First-principles data

r²SCAN and HSE06 predicts that Tm<sub>6</sub>ReO<sub>12</sub> [R-3, #148] has an electronic permittivity of 4.17, an ionic permittivity of 15.5, a refractive index of 2.04, a birefringence of 0.059, a reflectance below the gap of 0.117 and an electronic polarisability of 29.8 Å³ per formula unit.